{"formula": "Hf2(CN2)F6", "sg": "Cmmm", "xc": "r2SCANh", "formation enthalpy [eV/atom]": -2.99}
{"formula": "(11-22)-oriented hexagonal BaSrV2O6 surface", "sg": "No. 194", "xc": "DFT (r2SCAN)", "specific surface energy [J/m2]": 0.86}
{"formula": "LiNbO3-type ZnTiO3", "sg": "R3c", "xc": "r2SCAN+rVV10", "average volume per atom [Å³ per atom]": 10.2}
{"formula": "(321)-oriented tetragonal Cu12ZnAl2GeS16 surface", "sg": "No. 121", "xc": "DFT (r2SCAN)", "remark": "perhaps lowered by a distortion", "specific surface energy [J/m2]": 0.65}
{"formula": "trigonal LiAl2GeAs", "sg": "No. 156", "case": "temperature: 300", "xc": "Boltzmann equation in PET-MAD, on a structure that the potential relaxed and DFT didn't", "Tr(κ_L)/3 at 300 K (BTE, ML interatomic potential) [W/mK]": 2.56, "MLIP-BTE lattice thermal conductivity κ_L in the best-conducting direction at 300 K [W/mK]": 3.37, "phonon thermal conductivity κ_ph in the direction where it is lowest, from the Boltzmann equation with an ML potential at 300 K [W/mK]": 0.95, "ratio of largest to smallest principal lattice thermal conductivity at 300 K from the phonon Boltzmann equation with a machine-learnt potential": 3.54, "average isotopically pure lattice thermal conductivity at 300 K (BTE, machine-learning potential) [W/mK]": 2.58, "average fractional linewidth Γ/ω at T = 300 K from the phonon BTE with an ML potential [%]": 5.90}
{"formula": "orthorhombic BaPrAuS3", "sg": "No. 63", "xc": "r2SCAN+rVV10", "bulk elastic modulus [GPa]": 57}
{"formula": "Ba5Hf4S13", "sg": "I4/mmm", "xc": "HSEsol", "magnetic moment per atom [μB/atom]": 0.00}
{"formula": "monoclinic Ge4O3Se5", "sg": "No. 3", "xc": "r2SCAN with the gap of HSE06, with independent particles", "film extinction coefficient at 193 nm": 1.33, "film n at 193 nm": 2.27}
{"formula": "triclinic TlBaLaSi3O9", "sg": "No. 2", "xc": "hybrid DFT (HSE06)", "maximum directional lattice thermal conductivity κ_lat at T = 300 K with the HSE06 hybrid functional [W/mK]": 1.16}
{"formula": "LiCaCuGeS4", "sg": "Pc", "xc": "DFT (r2SCAN)", "average volume per atom [Å³ per atom]": 21.2}
{"formula": "orthorhombic BaMgHgSb2", "sg": "No. 62", "case": "temperature: 300", "xc": "Boltzmann equation in r2SCAN+rVV10", "isotropic average of the lattice thermal conductivity tensor at 300 K (Boltzmann transport, r2SCAN meta-GGA) [W/mK]": 0.45, "lattice contribution to the thermal conductivity along the least conducting axis at 300 K, calculated by solving the BTE with the r²SCAN functional [W/mK]": 0.29, "ratio of maximum to minimum directional lattice thermal conductivity at 300 K from the Boltzmann transport equation with the r2SCAN functional": 2.35, "mean phonon Γ/ω at 300 K (r2SCAN BTE) [%]": 5.68, "relative coherence contribution to the lattice thermal conductivity at 300 K (BTE, r2SCAN) [%]": 25.69}
{"formula": "Hf2CS MAX phase", "sg": "No. 194", "xc": "HSE06, intrinsic part, bands filled at 300 K", "HSE06 SHC [ħ/e S/cm]": -566, "σ_SH (HSE06, spin ∥ spin current) [ħ/e S/cm]": 38}
{"formula": "monoclinic Te7Se2", "sg": "No. 13", "xc": "hybrid DFT (HSE06)", "calculated E_g [eV]": 1.16}
{"formula": "tetragonal AgMg2AlTe4", "sg": "No. 82", "xc": "r2SCAN+rVV10", "formation enthalpy [eV/atom]": -0.70}
{"formula": "rhombohedral NaMgPdAgSb2", "sg": "No. 160", "xc": "r2SCAN+rVV10", "magnetic moment per atom [μB/atom]": 0.00}
{"formula": "Mg4GeSi", "sg": "Cmmm", "xc": "DFT (r2SCAN)", "average volume per atom [Å³ per atom]": 24.7}